- Pb₂Sn₂Se₃Te (Cm): MACE-MPA-0 (machine-learned potential) isotropic shear modulus μ (Hill approximation) 13.42 GPa, Hill-averaged Young's modulus 35.54 GPa, highest zone-center phonon frequency of the computed cell 129.2 cm⁻¹, Voigt-Reuss-Hill Poisson ratio ν_VRH 0.324, aggregate compressional wave velocity VP 2.724 km/s, speed of sound (shear waves, polycrystal) 1.390 km/s
- TaZrCN (P63mc): MACE-MPA-0 (machine-learned potential) isotropic shear modulus μ (Hill approximation) 123.4 GPa, Hill-averaged Young's modulus 322.4 GPa, C11 471.9 GPa, C12 159.2 GPa, C13 185.9 GPa, C33 492.4 GPa
- RbK₃Tl₂I₆ (C2): PET-MAD-S 1.6 (machine-learned potential) isotropic shear modulus μ (Hill approximation) 6.14 GPa, Hill-averaged Young's modulus 15.80 GPa, highest zone-center phonon frequency of the computed cell 117.4 cm⁻¹, enthalpy of mixing ΔH_mix from the Immm end members K₂TlI₃ and Rb₂TlI₃ 1.293 meV/atom, Voigt-Reuss-Hill Poisson ratio ν_VRH 0.288, aggregate compressional wave velocity VP 2.214 km/s
- MgCdZnO3 (P3m1): PET-MAD-S 1.6 (machine-learned potential) isotropic shear modulus μ (Hill approximation) 28.89 GPa, Hill-averaged Young's modulus 80.26 GPa, C11 170.1 GPa, C12 88.45 GPa, C13 88.62 GPa, C33 221.9 GPa
- CaAs₂ (P2₁/m): r2SCAN (remark: doubtful: differences from other cells or methods may come from unequal k-meshes, smearings or other settings) isotropic shear modulus μ (Hill approximation) 32.24 GPa, Hill-averaged Young's modulus 79.82 GPa
- Al₃As₂Sb (P3m1): PET-OMat-S+D3(BJ) (machine-learned potential) isotropic shear modulus μ (Hill approximation) 34.97 GPa, Hill-averaged Young's modulus 89.03 GPa, C11 117.2 GPa, C12 40.71 GPa, C13 35.47 GPa, C33 130.4 GPa
- CuCd₂GaSe₄ (I-4): PET-MAD-S 1.6 (machine-learned potential) isotropic shear modulus μ (Hill approximation) 20.49 GPa, Hill-averaged Young's modulus 54.78 GPa, C11 73.11 GPa, C12 48.00 GPa, C13 47.95 GPa, C33 69.58 GPa
- Cs₂AgCl (Cmcm): LDA isotropic shear modulus μ (Hill approximation) 7.37 GPa, Hill-averaged Young's modulus 19.03 GPa, Voigt-Reuss-Hill Poisson ratio ν_VRH 0.292, aggregate compressional wave velocity VP 2.378 km/s, speed of sound (shear waves, polycrystal) 1.290 km/s, θD^el 127.0 K
- CaLa₂TiO₆ (C2/m): MACE-MPA-0 (machine-learned potential) isotropic shear modulus μ (Hill approximation) 50.16 GPa, Hill-averaged Young's modulus 133.3 GPa, Voigt-Reuss-Hill Poisson ratio ν_VRH 0.329, aggregate compressional wave velocity VP 5.968 km/s, speed of sound (shear waves, polycrystal) 3.011 km/s, θD^el 418.5 K
- LiInP (P-3m1): PET-OMat-S (machine-learned potential) isotropic shear modulus μ (Hill approximation) 30.78 GPa, Hill-averaged Young's modulus 75.50 GPa, C11 90.75 GPa, C12 20.69 GPa, C13 23.68 GPa, C33 96.46 GPa
- calcium pyroniobate (Cmc2₁): SevenNet-0 (machine-learned potential) isotropic shear modulus μ (Hill approximation) 47.46 GPa, Hill-averaged Young's modulus 122.2 GPa, Voigt-Reuss-Hill Poisson ratio ν_VRH 0.288, aggregate compressional wave velocity VP 6.159 km/s, speed of sound (shear waves, polycrystal) 3.361 km/s, θD^el 467.8 K
- CaPtAl2 (R3m): PET-OMat-S (machine-learned potential) isotropic shear modulus μ (Hill approximation) 35.68 GPa, Hill-averaged Young's modulus 90.57 GPa, C11 154.0 GPa, C12 66.49 GPa, C13 29.00 GPa, C33 79.23 GPa
- Cd₅S₂Te₃ (Imm2): PBEsol isotropic shear modulus μ (Hill approximation) 15.26 GPa, Hill-averaged Young's modulus 41.31 GPa, Voigt-Reuss-Hill Poisson ratio ν_VRH 0.353, aggregate compressional wave velocity VP 3.471 km/s, speed of sound (shear waves, polycrystal) 1.652 km/s
- Cd₂ZnS₂Te (I-4m2): PBEsol isotropic shear modulus μ (Hill approximation) 17.12 GPa, Hill-averaged Young's modulus 46.74 GPa, C11 90.34 GPa, C12 34.11 GPa, C13 50.05 GPa
- Na2HgSiS3Se (Cm): PBEsol isotropic shear modulus μ (Hill approximation) 12.42 GPa, Hill-averaged Young's modulus 33.05 GPa, Voigt-Reuss-Hill Poisson ratio ν_VRH 0.331, aggregate compressional wave velocity VP 3.473 km/s, speed of sound (shear waves, polycrystal) 1.747 km/s
- NaLi3Te2 (P-4m2): PET-MAD-S 1.6+D3(BJ) (machine-learned potential) isotropic shear modulus μ (Hill approximation) 14.62 GPa, Hill-averaged Young's modulus 37.11 GPa, C11 48.40 GPa, C12 14.31 GPa, C13 17.45 GPa, C33 45.96 GPa